crystal, space group, theory, average Ti-site bond length (2 nearest neighbors) [angstrom]
Cs2TiF2Br4, C2/m, DFT-HSE06, 1.825